Calculated properties

mTASK gives a (11-20) film of Sc2SiS (about 7 Å thick ({110} on the underlying cubic axes), with In for the outermost Sc) (remark: doubtful) a density of states within about 0.2 eV of the Fermi level of 0.151 states/eV per atom.
LDA gives Sc3Ga in P63/mmc a density of states within about 0.2 eV of the Fermi level of 1.736 states/eV per atom.
HSE06 predicts that a (1 0 0)-oriented surface of SrMgAgSn2 in I-4m2, #119 (9.2 Å slab) (remark: doubtful) has a density of states within about 0.2 eV of the Fermi level of 0.276 states/eV per atom.
PBEsol predicts that the (100) surface of Sc2Zn2Sn in P4/mbm (6.8 Å film) has a density of states within about 0.2 eV of the Fermi level of 0.751 states/eV per atom.
r2SCAN predicts that the (100) surface of Au2AgIn in I-4m2 (6.1 Å film) has a density of states within about 0.2 eV of the Fermi level of 0.359 states/eV per atom.
HSE12s+SOC gives BaPtAuBiSb in P21/m, #11 a density of states within about 0.2 eV of the Fermi level of 0.293 states/eV per atom.
PBEsol gives a (010) film of Sc6SiSe5 (slab thickness ca. 12 Å, Miller indices {110} referred to the underlying cubic lattice) a density of states within about 0.2 eV of the Fermi level of 0.606 states/eV per atom.
PBEsol predicts that a (10-11)-oriented surface of MgZr2 in C2/m, #12 (13.7 Å slab) has a density of states within about 0.2 eV of the Fermi level of 0.915 states/eV per atom.
r2SCAN+D3(BJ) predicts that Ti2NbSn in Ama2 has a density of states within about 0.2 eV of the Fermi level of 1.448 states/eV per atom.
vdW-DF-cx predicts that a (0 1 0)-oriented surface of PtSn4-type IrSn4 (17.2 Å slab) (remark: doubtful) has a density of states within about 0.2 eV of the Fermi level of 0.341 states/eV per atom.
PBEsol predicts that a (1 0 0)-oriented surface of Ta5Mo in C2/m, #12 (19.6 Å slab) has a density of states within about 0.2 eV of the Fermi level of 0.995 states/eV per atom.
PBEsol predicts that ErV2Ga4 in I4/mmm, #139 has a density of states within about 0.2 eV of the Fermi level of 1.545 states/eV per atom, a spin polarisation near the Fermi level of -64.16 % and a largest spin moment on one atom of 2.580 μB.
r2SCAN+rVV10 gives Ni2CuSb in Fm-3m a density of states within about 0.2 eV of the Fermi level of 0.463 states/eV per atom and a mean Fermi velocity of 6.812 10⁵ m/s.
HSE06 gives Co3PtPd2 in C2/m a density of states within about 0.2 eV of the Fermi level of 0.253 states/eV per atom, a spin polarisation near the Fermi level of -9.93 % and a largest spin moment on one atom of 2.354 μB.
PBEsol predicts that a (11-20)-oriented surface of SrMgPdAg in R3m, #160 (4.6 Å slab) has a density of states within about 0.2 eV of the Fermi level of 0.394 states/eV per atom.
PBEsol predicts that the (10-10) surface of Sc4Ru3Ga in R-3m (6.5 Å film) has a density of states within about 0.2 eV of the Fermi level of 0.673 states/eV per atom.